{"formula": "CaZn₂Al₃", "sg": "P6/mmm, no. 191", "xc": "r2SCAN meta-GGA", "unscreened Drude plasma energy [eV]": 6.58, "lowest plasmon energy [eV]": 13.27, "quasi-static Q_LSPR (−ε1/ε2) at 633 nm": 0.35, "αs (opaque sample) [%]": 28, "daylight transmittance of a 10 nm film [%]": 16, "bandwidth of hyperbolic dispersion [eV]": 0.00}
{"formula": "HfTiInN", "sg": "P3̄m1, no. 164", "xc": "r2SCAN meta-GGA", "unscreened Drude plasma energy [eV]": 3.23, "lowest unscreened intraband plasma energy over electric-field directions [eV]": 2.26, "lowest plasmon energy [eV]": 14.56, "αs (opaque sample) [%]": 45, "daylight transmittance of a 10 nm film [%]": 21, "bandwidth of hyperbolic dispersion [eV]": 0.00}
{"formula": "La₂Ir₂Cu", "sg": "C2/c, no. 15", "xc": "r2SCAN meta-GGA", "unscreened Drude plasma energy [eV]": 2.84, "lowest unscreened intraband plasma energy over electric-field directions [eV]": 2.50, "lowest plasmon energy [eV]": 12.28, "αs (opaque sample) [%]": 45, "daylight transmittance of a 10 nm film [%]": 22, "bandwidth of hyperbolic dispersion [eV]": 0.00}
{"formula": "Ti₄RuAg", "sg": "P4/mmm, no. 123", "xc": "r2SCAN meta-GGA", "unscreened Drude plasma energy [eV]": 3.49, "lowest unscreened intraband plasma energy over electric-field directions [eV]": 2.42, "lowest plasmon energy [eV]": 10.82, "αs (opaque sample) [%]": 41, "daylight transmittance of a 10 nm film [%]": 15, "bandwidth of hyperbolic dispersion [eV]": 0.00}